Within r2SCAN, Tm2Al3Si2 [C2/m] is found to have an elastic constant (C11) of 204 GPa, an elastic constant (C12) of 55.4 GPa, an elastic constant (C13) of 32.6 GPa, an elastic constant (C22) of 180 GPa, an elastic constant (C23) of 69.1 GPa and an elastic constant (C33) of 179 GPa.

CuNiSeS [R3m, No. 160] was studied in r2SCAN, where its magnetic moment equals 0.0 μB per atom.

K₆RaBr₈ [Fm-3m, No. 225] was studied in r2SCAN+rVV10, where its electron effective mass equals 0.39 electron masses.

Within r2SCAN+rVV10, C₁₀H₁₀Cl₁₀Cu₃N₂ [P-1, No. 2] is found to have an electron density of states mass of 14 m_e, an effective density of conduction states at 300 K of 1.4e+21 per cm³, a distance to the next conduction band of its spin of 0.22 eV, a distance to the conduction bottom of the other spin of 0.21 eV, a hole density of states mass of 11 m_e and an effective density of valence states at 300 K of 8.8e+20 per cm³.

Within r2SCAN, VMoRh₆ [P4/mmm, No. 123] is found to have a reflectance (450 nm) of 74 %, a reflectance (550 nm) of 76 %, a reflectance (633 nm) of 72 % and a reflectance (650 nm) of 71 %.

Within r2SCAN, KLi₄NbO₅ [P-1, No. 2] is found to have a bulk over shear modulus of 1.60, a longitudinal sound speed of 6.45 km/s, a transverse sound speed of 3.76 km/s, a mean sound speed of 4.17 km/s, a Debye temperature of 561 K and a minimum lattice thermal conductivity of 1.6 W/(m K).

Ti₄N₅ [I4/m, No. 87] was studied in r2SCAN, where its permittivity at 633 nm (ε1) equals 12 and its permittivity at 633 nm (ε2) equals 11.

Within r2SCAN, Ba₄RhSn [C2/c, No. 15] is found to have an electrons per atom (filled shells, Ba 5p) of 6.0, a band centre from the Fermi level (filled shells, Ba 5p) of -14.30 eV, an electrons per atom (filled shells, Rh 4d) of 9.0, a band centre from the Fermi level (filled shells, Rh 4d) of -1.87 eV, an electrons per atom (filled shells, Sn 5s) of 1.7 and a band centre from the Fermi level (filled shells, Sn 5s) of -6.60 eV.

La₆RhAg₅ [Cmmm, No. 65] was studied in r2SCAN, where its unscreened plasma energy of free electrons equals 3.68 eV, its least unscreened plasma energy over polarisations equals 3.35 eV, its lowest plasmon equals 10.70 eV, its sunlight absorbed by an opaque piece equals 42 %, its daylight through a 10 nm film equals 28 % and its width of hyperbolic range equals 0.00 eV.

Within r2SCAN + SOC, Rb₂Mo₂O₇ [P-1, No. 2] is found to have a r2SCAN gap with the coupling of 3.86 eV.

K2Mn3S4 [P2/c] was studied in HSE06, where its calculated least direct gap equals 3.45 eV.

RaRu2As2 [I4/mmm] was studied in r2SCAN, where its nearest neighbours (Ru–As) equals 2.42 Å and its nearest neighbours (Ra–As) equals 3.55 Å.

Within r2SCAN, Y₃MgN [Pmmm, No. 47] is found to have an elastic constant (C44) of 48.2 GPa, an elastic constant (C55) of 14.1 GPa and an elastic constant (C66) of 58.2 GPa.

Within r2SCAN, Ca₄LaGa₅ [P4/mmm, No. 123] is found to have a formation energy of -0.5 eV per atom.

Within r2SCAN, MnFePtAl [F-43m] is found to have a states at the Fermi level per eV per atom of its element (Mn 3d) of 0.30, a states at the Fermi level per eV per atom of its element (Fe 3d) of 0.61, a states at the Fermi level per eV per atom of its element (Pt 5d) of 0.15 and a states at the Fermi level per eV per atom of its element (Al 3p) of 0.23.

Within r2SCAN, Cu3FeS8 [R-3] is found to have a colour CIELAB (L*) of 59, a colour CIELAB (a*) of 6, a colour CIELAB (b*) of -4 and a colour CIELAB (C*) of 7.

SrInAlGe₂ [P3m1, No. 156] was studied in r2SCAN, where its resistivity times mean free path along worst axis equals 282 ×10⁻¹⁶ Ω m².

RhPdBi₂ [P-3m1, No. 164] was studied in r2SCAN, where its field gradient Vzz (Rh) equals -2.04 ×10²¹ V/m², its field gradient's asymmetry (Rh) equals 0.00, its field gradient Vzz (Pd) equals -5.80 ×10²¹ V/m², its field gradient's asymmetry (Pd) equals 0.00, its quadrupole coupling size (Pd) equals 92.5 MHz and its highest NQR line (Pd) equals 27.8 MHz.

Within r2SCAN, Sc₆MnP₂ [P-62m, No. 189] is found to have a magnetic moment of 0.2 μB per atom.

V₂PdPt₉ [P4/mmm, No. 123] was studied in r2SCAN, where its calculated band gap equals 0.0 eV.

MgMnP₂O₇ [P-1, No. 2] was studied in r2SCAN+U, where its volume equals 11 Å³ per atom.

Within r2SCAN, RbH₂I₃O₉ [P1, No. 1] is found to have an electron density of states mass of 5.9 m_e, an effective density of conduction states at 300 K of 3.6e+20 per cm³, a distance to the next conduction band of 0.12 eV, a hole mass of 4.2 m_e, a hole density of states mass of 6.7 m_e and an effective density of valence states at 300 K of 4.4e+20 per cm³.

Within r2SCAN, Ra3Pb(SO4)4 [Pm] is found to have an energy above hull of 7 meV/atom, a cohesive energy of 4.89 eV/atom, a density of 5.89 g/cm³ and a formation energy with spin-orbit coupling of -2.183 eV/atom.

Within r2SCAN, Mg2ZnO3 [Cc] is found to have a distance to the next valence band of 0.01 eV.